Computed values

## cubic ThRh3(110)/cubic LiZnN(110)
r2SCAN+rVV10 results
remark: this method failed a lab check: work of separation
W_sep: 2.51 J m⁻²

## rhombohedral YOF(0001)/orthorhombic P(010)
r2SCAN+rVV10 results
W_sep: 0.29 J m⁻²
d_min (film–substrate): 3.00 Å
interface dipole potential: -0.08 eV